DFT results

1. Gd-Pd-Tl compound GdPd9Tl2 [R-3m, #166]: PBE+U largest on-site spin moment 6.890 μ_B
2. barium calcium hafnium oxide BaCaHf2O6 [Pmm2, #25], at 2 GPa: DFT-PBEsol maximum first-shell bond length around barium 3.011 Å, relative volume change -1.189 %